Si diffusion along the coincidence interface of Mo(110) with Ta-terminated WC-type TaN(0001) (15:14 heterointerface supercell, azimuthal angle 0.4°, misfit strain of 1.4% and -0.7% accommodated in TaN) was studied in RPBE (remark: the same calculation in r2SCAN missed its lab check; an idealized interface), where its migration energy of the Si–vacancy pair on Mo sites along [-111] equals 1.45 eV, its migration energy of the Si–vacancy pair on Mo sites along [1-12] equals 1.27 eV and its migration activation energy E_m of interstitial(cy) Si parallel to [1-12] equals 2.29 eV.